DFT results

Compound	System	Functional	Remark	Total force on the impinging particle [eV/Å]	rNN(projectile–Se) [Å]	Depth z of the projectile (z = 0 at the topmost host atom, z > 0 below) [Å]	Projectile kinetic energy Ek [eV]
monolayer WSe2	one impact of a neutral 25 eV Ar atom, normal incidence, impact parameter 0.51 Å to a topmost Se and 1.48 Å to W at 1.7 Å below the top, T = 0 K, at maximum force on the projectile	r²SCAN molecular dynamics	one trajectory, not a mean	43.3	1.60	-1.30	4.55